Simulation summary

| Formula | Space group | System | Method | Average isomer shift relative to InSb [mm/s] |
|---|---|---|---|---|
| PdNi3Ca2Sb4 | P-4m2 | 121Sb Mössbauer spectrum | DFT-r2SCAN | 0.92 |
| MgTa2Co3Sb3 | Cc | 121Sb Mössbauer spectrum | DFT-r2SCAN | 3.07 |
| CuErSb2 | P4/nmm | 121Sb Mössbauer spectrum | DFT-r2SCAN | 0.20 |
| Rb2Mg5Sb4 | Cmcm | 121Sb Mössbauer spectrum | r²SCAN+rVV10 | 1.38 |
| Mn2MgSb4O12 | P1 | 121Sb Mössbauer spectrum | DFT-r2SCAN | 3.62 |
| Pt7Nd3Sb4 | C2/m | 121Sb Mössbauer spectrum | DFT-r2SCAN | 1.35 |
| Zn2Ag2Ca3Sb4 | P-3m1 | 121Sb Mössbauer spectrum | r²SCAN+rVV10 | 1.50 |
| InBaSb | Cm | 121Sb Mössbauer spectrum | r²SCAN+rVV10 | 0.28 |
| IrRhSb6 | C2/m | 121Sb Mössbauer spectrum | r²SCAN+rVV10 | -0.20 |
| La2Ni4Sb3P | P-4m2 | 121Sb Mössbauer spectrum | DFT-r2SCAN | 1.66 |
| SrSb2S4 | P21/c | 121Sb Mössbauer spectrum | r²SCAN+rVV10 | -5.32 |
| VTi3C2Sb2 | P3m1 | 121Sb Mössbauer spectrum | DFT-r2SCAN | 0.02 |
| SrSb6S8I4 | P-1 | 121Sb Mössbauer spectrum | r²SCAN+rVV10 | -5.41 |
| SrCaCuSb2 | Cmc21 | 121Sb Mössbauer spectrum | r²SCAN+rVV10 | 1.03 |
| Ba9Sb3N2 | P-3m1 | 121Sb Mössbauer spectrum | r²SCAN+rVV10 | 1.21 |
| FeSb2Se4 | C2/m | 121Sb Mössbauer spectrum | r²SCAN+rVV10 | -6.28 |
| MgSb6S8I4 | P-1 | 121Sb Mössbauer spectrum | r²SCAN+rVV10 | -5.84 |
| SrSb2 | P21/m | 121Sb Mössbauer spectrum | r²SCAN+rVV10 | -1.07 |
| Ti12Sb3Te | Pmmm | 121Sb Mössbauer spectrum | DFT-r2SCAN | 2.99 |
| Nb4Zr2C3Sb3 | C2/c | 121Sb Mössbauer spectrum | DFT-r2SCAN | 0.60 |
| Sc5Sb3 | Pnma | 121Sb Mössbauer spectrum | DFT-r2SCAN | 1.80 |
| ZnSbN | Cm | 121Sb Mössbauer spectrum | r²SCAN+rVV10 | -2.35 |
| SbSeCl9 | P21/m | 121Sb Mössbauer spectrum | r²SCAN+rVV10 | 4.61 |
| Eu3SbO6 | R-3 | 121Sb Mössbauer spectrum | DFT-r2SCAN | 7.53 |
| ZnPt12Sb3 | P4/mmm | 121Sb Mössbauer spectrum | DFT-r2SCAN | 0.69 |
| Sr2AgAu4Sb3 | P-4m2 | 121Sb Mössbauer spectrum | r²SCAN+rVV10 | 0.50 |
| AgSb2S4 | C2/c | 121Sb Mössbauer spectrum | DFT-r2SCAN | -6.54 |
| ordered RuSb1.5P0.5 | Pm | 121Sb Mössbauer spectrum | DFT-r2SCAN | -0.20 |
| Rh4MgLa2Sb3 | P-4m2 | 121Sb Mössbauer spectrum | DFT-r2SCAN | 2.25 |
| Sc3Sb2 | Pnma | 121Sb Mössbauer spectrum | DFT-r2SCAN | 1.67 |
| Cu4Ba2Sb3As | P-4m2 | 121Sb Mössbauer spectrum | DFT-r2SCAN | 0.69 |
| Li4Ba3Sb4 | Immm | 121Sb Mössbauer spectrum | r²SCAN+rVV10 | 1.14 |